First-principles data

r²SCAN+rVV10 run on clean Pt(111), HfCl4 adsorbed on a full inhibitor layer of trimethoxy(propyl)silane (bound by Si(nPr)(OMe)3 → SiC6H15O3* + ½ H2; 1.8 per nm²), less one molecule per cell,, slab cell with a surface area of 1.67 nm² finished: shortest distance from the molecule's Cl to the surface's Pt = 2.43 Å, shortest distance from the molecule's Hf to the surface's Pt = 2.69 Å, h(Hf) of the precursor above the uppermost heavy atom of the unperturbed layer = -3.0 Å, net charge of the adsorbed molecule by Bader charge analysis = -0.06 e